Computed values

crystal, space group, system, theory, remark, result
MnCu4ZnGa2, P4/mmm, -, EV93, -, density of electronic states g(E) within roughly 0.4 eV on either side of the Fermi level 0.348 states/eV per atom; spin polarisation in the vicinity of the Fermi level -13.35 %; highest spin moment of any atom 3.331 μB
Ir3Nb, P63/mmc, -, mTASK, -, density of electronic states g(E) within roughly 0.4 eV on either side of the Fermi level 0.364 states/eV per atom
Pt2NbTaSe6Te2, P3m1, 1 + 1 superlattice, HISS, -, density of electronic states g(E) within roughly 0.4 eV on either side of the Fermi level 0.271 states/eV per atom
ordered Pd2Al1.5Ga1.5, P2/m, 1 + 1 superlattice, r2SCAN meta-GGA, -, density of electronic states g(E) within roughly 0.4 eV on either side of the Fermi level 0.228 states/eV per atom
PtNiFeV, P4/mmm, 1 + 1 superlattice, DFT-LDA, doubtful, density of electronic states g(E) within roughly 0.4 eV on either side of the Fermi level 0.927 states/eV per atom; spin polarisation in the vicinity of the Fermi level -48.54 %; highest spin moment of any atom 1.750 μB
SnAlTa3Zr, Aem2, 1 + 1 superlattice, DFT-LDA, -, density of electronic states g(E) within roughly 0.4 eV on either side of the Fermi level 0.657 states/eV per atom
SnNi2La2SiN2, P4mm, 1 + 1 superlattice, HSE06 hybrid DFT, -, density of electronic states g(E) within roughly 0.4 eV on either side of the Fermi level 0.314 states/eV per atom
VTe2 (vanadium ditelluride), P-3m1, -, PBEsol+SOC, -, density of electronic states g(E) within roughly 0.4 eV on either side of the Fermi level 0.886 states/eV per atom; highest spin moment of any atom 1.356 μB; maximum absolute m_orb over all atomic sites 0.033 μB
CuAg, R-3m, -, r2SCAN meta-GGA, -, density of electronic states g(E) within roughly 0.4 eV on either side of the Fermi level 0.273 states/eV per atom
Al8Fe2CoMn, P4/mmm, 2 + 2 superlattice, HSE06 hybrid DFT, -, density of electronic states g(E) within roughly 0.4 eV on either side of the Fermi level 0.070 states/eV per atom; spin polarisation in the vicinity of the Fermi level -3.21 %; highest spin moment of any atom 1.469 μB
YNi2B2C (yttrium nickel borocarbide), I4/mmm, -, HISS+SOC, -, density of electronic states g(E) within roughly 0.4 eV on either side of the Fermi level 0.324 states/eV per atom
SnGa2Al2Ca2Ge, Cmmm, 1 + 1 superlattice, DFT-LDA, -, density of electronic states g(E) within roughly 0.4 eV on either side of the Fermi level 0.436 states/eV per atom
Hf2NiCu3AlGa, P3m1, 1 + 1 superlattice, r2SCAN meta-GGA, -, density of electronic states g(E) within roughly 0.4 eV on either side of the Fermi level 0.418 states/eV per atom
ordered Hf0.5Ti0.5Te2, C2/m, -, OFR2, -, density of electronic states g(E) within roughly 0.4 eV on either side of the Fermi level 0.413 states/eV per atom
TaHfTeSSe2, Pm, 1 + 1 superlattice, r2SCAN meta-GGA, -, density of electronic states g(E) within roughly 0.4 eV on either side of the Fermi level 0.428 states/eV per atom
PbPtPdYb, P4/mmm, 2 + 2 superlattice, rVV10+SOC, -, density of electronic states g(E) within roughly 0.4 eV on either side of the Fermi level 2.863 states/eV per atom